First-principles data

Be/Hf co-substituted wurtzite AlN with cation-site fractions of 25% Be and 25% Hf, σ = 0, single SQS configuration, Al24Be12Hf12N48 / r2SCAN+rVV10 (remark: this method missed its lab check) / optical permittivity perpendicular to c 5.18 / optical permittivity along c 5.47
Sc-doped wurtzite AlN with Sc on 16.7% of cation sites, confined to alternate (0001) planes, no external stress, supercell composition Al40Sc8N48 / r²SCAN (remark: the same calculation in r2SCAN+rVV10 missed its lab check) / optical permittivity perpendicular to c 4.60 / optical permittivity along c 4.75
Ca/Ti co-substituted wurtzite AlN with cation-site fractions of 12.5% Ca and 12.5% Ti, σ = 0, single SQS configuration, Al36Ca6Ti6N48 / LDA (remark: the same calculation in r2SCAN+rVV10 missed its lab check) / optical permittivity perpendicular to c 5.35 / optical permittivity along c 5.67
wurtzite-structure ZnO with 12.5% cation-site occupancy by lanthanum and 6.25% charge-compensating metal-site vacancies, σ = 0, single SQS configuration, Zn39La6O48 / LDA (remark: the same calculation in r2SCAN+rVV10 missed its lab check; the cell is held, and may deform if free) / optical permittivity perpendicular to c 4.64 / optical permittivity along c 4.73
Mg/Ta co-substituted wurtzite AlN with cation-site fractions of 25% Mg and 12.5% Ta, σ = 0, single SQS configuration, Al30Mg12Ta6N48 / r²SCAN (remark: the same calculation in r2SCAN+rVV10 missed its lab check) / optical permittivity perpendicular to c 4.73 / optical permittivity along c 5.07
wurtzite-structure GaN with 16.7% of its cation sites occupied by Gd, (0001) layer biaxially strained by -3%, one Ga40Gd8N48 quasirandom cell, no configurational averaging / PBEsol (remark: the same calculation in r2SCAN+rVV10 missed its lab check) / optical permittivity perpendicular to c 6.28 / optical permittivity along c 6.57
Na/Ga co-substituted wurtzite ZnO with cation-site fractions of 4.17% Na and 4.17% Ga, σ = 0, single SQS configuration, Zn44Na2Ga2O48 / HSE06 (remark: the same calculation in r2SCAN+rVV10 missed its lab check) / optical permittivity perpendicular to c 3.65 / optical permittivity along c 3.71
Mg/Ti co-substituted wurtzite AlN with cation-site fractions of 16.7% Mg and 16.7% Ti, (0001) layer biaxially strained by -3%, one Al32Mg8Ti8N48 quasirandom cell, no configurational averaging / r²SCAN (remark: the same calculation in r2SCAN+rVV10 missed its lab check) / optical permittivity perpendicular to c 4.91 / optical permittivity along c 5.19
Zn/W co-substituted wurtzite GaN with cation-site fractions of 6.25% Zn and 2.08% W, σ = 0, single SQS configuration, Ga44Zn3WN48 / LDA (remark: the same calculation in r2SCAN+rVV10 missed its lab check) / optical permittivity perpendicular to c 5.93 / optical permittivity along c 6.19
wurtzite AlN with Mg on 16.7% of the cation sites and Si on 16.7% of the cation sites, stress-free, one quasi-random Al32Mg8Si8N48 cell / HSE06 (remark: the same calculation in r2SCAN+rVV10 missed its lab check) / optical permittivity perpendicular to c 4.16 / optical permittivity along c 4.33
wurtzite-structure Al0.75Sc0.25N with 6.25% cation-site occupancy by zirconium and 2.08% charge-compensating metal-site vacancies, (0001) layer biaxially strained by +3%, one Al32Sc12Zr3N48 quasirandom cell, no configurational averaging / LDA (remark: the same calculation in r2SCAN+rVV10 missed its lab check) / optical permittivity perpendicular to c 5.53 / optical permittivity along c 6.02
wurtzite Al0.75Sc0.25N with Mg on 8.33% of the cation sites and Zr on 8.33% of the cation sites, stress-free, one quasi-random Al28Sc12Zr4Mg4N48 cell / r²SCAN (remark: the same calculation in r2SCAN+rVV10 missed its lab check) / optical permittivity perpendicular to c 5.10 / optical permittivity along c 5.37
wurtzite ZnO with Mg on 33.3% of the cation sites, (0001) film at -3% biaxial strain, one quasi-random Zn32Mg16O48 cell / r2SCAN+rVV10 (remark: this method missed its lab check) / optical permittivity perpendicular to c 3.63 / optical permittivity along c 3.78
wurtzite AlN with Zn on 4.17% of the cation sites and Ge on 4.17% of the cation sites, stress-free, one quasi-random Al44Zn2Ge2N48 cell / r2SCAN+rVV10 (remark: this method missed its lab check) / optical permittivity perpendicular to c 4.30 / optical permittivity along c 4.49
wurtzite-structure Al0.75Sc0.25N with 6.25% anion-site occupancy by oxygen and 2.08% charge-compensating metal-site vacancies, (0001) layer biaxially strained by -1%, one Al35Sc12N45O3 quasirandom cell, no configurational averaging / r2SCAN+rVV10 (remark: this method missed its lab check) / optical permittivity perpendicular to c 4.65 / optical permittivity along c 4.81
Zn/Si co-substituted wurtzite GaN with cation-site fractions of 16.7% Zn and 16.7% Si, σ = 0, single SQS configuration, Ga32Zn8Si8N48 / LDA (remark: the same calculation in r2SCAN+rVV10 missed its lab check) / optical permittivity perpendicular to c 5.61 / optical permittivity along c 5.81